DFT results

## LaMg6Zn4 [P-6m2]
DFT-r2SCAN results
mean Bader charge (La): 1.25 e
mean Bader charge (Mg): 1.38 e
mean Bader charge (Zn): -2.38 e

## SrGdCuSe2S [Cmcm]
DFT-r2SCAN results
mean Bader charge (Sr): 1.54 e
mean Bader charge (Gd): 1.85 e
mean Bader charge (Cu): 0.34 e
mean Bader charge (Se): -1.23 e
mean Bader charge (S): -1.28 e

## Fe3PtP8 [P2/m]
DFT-r2SCAN results
mean Bader charge (Fe): 0.39 e
mean Bader charge (Pt): -0.20 e
mean Bader charge (P): -0.12 e

## Hf2ZrAu6 [C2/m]
DFT-r2SCAN results
mean Bader charge (Hf): 1.87 e
mean Bader charge (Zr): 1.83 e
mean Bader charge (Au): -0.93 e

## ZnGaAl6 [P4/mmm]
DFT-r2SCAN results
mean Bader charge (Zn): -0.62 e
mean Bader charge (Ga): -0.90 e
mean Bader charge (Al): 0.25 e

## Y3Ag3SnSe8 [R-3m]
r²SCAN+rVV10 results
mean Bader charge (Ag): 0.44 e
mean Bader charge (Y): 1.96 e
mean Bader charge (Sn): 1.38 e
mean Bader charge (Se): -1.07 e

## SrAuIn [P-62m]
DFT-r2SCAN results
mean Bader charge (Sr): 1.37 e
mean Bader charge (Au): -1.33 e
mean Bader charge (In): -0.05 e

## Zr2AgN [Cmcm]
DFT-r2SCAN results
mean Bader charge (Zr): 1.52 e
mean Bader charge (Ag): -1.05 e
mean Bader charge (N): -1.99 e

## Cs2SnS3 [C2/m]
r²SCAN+rVV10 results
mean Bader charge (Cs): 0.82 e
mean Bader charge (Sn): 1.55 e
mean Bader charge (S): -1.06 e

## MgPt2Ag [P4/mmm]
DFT-r2SCAN results
mean Bader charge (Mg): 1.64 e
mean Bader charge (Pt): -0.80 e
mean Bader charge (Ag): -0.05 e

## KCu2H3S2O10 [C2/m]
r²SCAN+U results
mean Bader charge (K): 0.89 e
mean Bader charge (Cu): 1.33 e
mean Bader charge (H): 0.65 e
mean Bader charge (S): 4.08 e
mean Bader charge (O): -1.37 e

## Rb4IrO4 [I4/m]
DFT-r2SCAN results
mean Bader charge (Rb): 0.82 e
mean Bader charge (Ir): 1.32 e
mean Bader charge (O): -1.16 e

## Na2LiBiMg2O6 [C2/m]
DFT-r2SCAN results
mean Bader charge (Na): 0.86 e
mean Bader charge (Li): 0.91 e
mean Bader charge (Bi): 2.51 e
mean Bader charge (Mg): 1.75 e
mean Bader charge (O): -1.44 e

## Cs4CeY3Se8 [R-3m]
r²SCAN+rVV10 results
mean Bader charge (Cs): 0.77 e
mean Bader charge (Ce): 1.81 e
mean Bader charge (Y): 1.98 e
mean Bader charge (Se): -1.36 e

## Ti4Ir2N [Fd-3m]
DFT-r2SCAN results
mean Bader charge (Ti): 1.52 e
mean Bader charge (Ir): -2.12 e
mean Bader charge (N): -1.82 e

## Ca2CuP2 [C2/m]
DFT-r2SCAN results
mean Bader charge (Ca): 1.42 e
mean Bader charge (Cu): -0.11 e
mean Bader charge (P): -1.36 e

## BaNiUS3 [Cmcm]
DFT-r2SCAN results
mean Bader charge (Ba): 1.45 e
mean Bader charge (Ni): 0.24 e
mean Bader charge (U): 1.96 e
mean Bader charge (S): -1.22 e

## Na2ScInSe4 [P2/m]
DFT-r2SCAN results
mean Bader charge (Na): 0.86 e
mean Bader charge (Sc): 1.84 e
mean Bader charge (In): 1.29 e
mean Bader charge (Se): -1.21 e

## FeNiAu [Imm2]
DFT-r2SCAN results
mean Bader charge (Fe): 0.68 e
mean Bader charge (Ni): -0.04 e
mean Bader charge (Au): -0.64 e

## Ce4MgTi3O12 [P-1]
r²SCAN+U results
mean Bader charge (Ce): 2.12 e
mean Bader charge (Mg): 1.75 e
mean Bader charge (Ti): 2.15 e
mean Bader charge (O): -1.39 e

## Zr3Sb5 [P-4n2]
DFT-r2SCAN results
mean Bader charge (Zr): 1.39 e
mean Bader charge (Sb): -0.84 e

## K3IBrCl [P21/m]
r²SCAN+rVV10 results
mean Bader charge (K): 0.84 e
mean Bader charge (I): -0.82 e
mean Bader charge (Br): -0.84 e
mean Bader charge (Cl): -0.85 e

## AlS [Pnnm]
DFT-r2SCAN results
mean Bader charge (S): -1.62 e

## Y3IrAu2In3 [P-62m]
DFT-r2SCAN results
mean Bader charge (Y): 1.74 e
mean Bader charge (Ir): -1.71 e
mean Bader charge (Au): -1.80 e
mean Bader charge (In): 0.03 e